When the product complex of the gas-phase ligand exchange CuCl + Al(N(CH3)2)3 → Cu(N(CH3)2) + Al(N(CH3)2)2Cl (singlet) is calculated with ωB97X-D3(BJ), the r(Cu–Cl) of the scissile bond is 3.45 Å, the copper-chlorine bond order from Mayer analysis for the bond that the reaction breaks is 0.00, the r(Al–N) of the scissile bond is 1.93 Å, the aluminum-nitrogen bond order from Mayer analysis for the bond that the reaction breaks is 0.64, the r(Cu–N) for the bond made in the reaction is 2.02 Å and the Mayer bond order for the copper–nitrogen bond established in the course of the reaction is 0.53.

We ran ωB97X-D3(BJ) on the transition state for the gas-phase ligand-exchange reaction CuCl + SiH(CH₃)₃ → CuH + SiCl(CH₃)₃ (singlet path) and found that its r(Cu–Cl) for the bond being broken is 2.11 Å, its Cu–Cl Mayer BO (bond being broken) is 0.76, its r(Si–H) for the bond being broken is 2.88 Å, its Si–H Mayer BO (bond being broken) is 0.06, its length of the forming Cu–H bond is 1.49 Å and its forming-bond Cu-H Mayer BO is 0.88.